Crystal, Space group, System, Functional, Calculated energy gap [eV], lab value
TlSb, C2/m, -, r2SCAN+rVV10, 0.00, -
monoclinic calcium gallate, -, start: HSE06, GW (G0W0@HSE06), 6.29, -
lutetium silver selenide (LuAgSe₂), P2₁2₁2₁, -, HSE06 hybrid DFT, 2.01, -
actinium bismuth scandium oxide (AcBi₁₆Sc₁₅O₄₈), R3, -, r2SCANh, 3.96, -
Al₂Au₂TeSe₃, C2, -, HSE06 hybrid DFT, 1.92, -
potassium indium telluride (KInTe₂), I4/mcm, start: r²SCAN, GW (G0W0@r2SCAN), 2.15, -
CsAgTeS3, P213, -, HSE06 hybrid DFT, 3.13, CsAgTeS3 (β-KAgTeS3 type): band gap 2.4 eV
cadmium cobalt bromide (Cd₂CoBr₆), P3̄1m, -, r2SCAN+rVV10, 1.54, -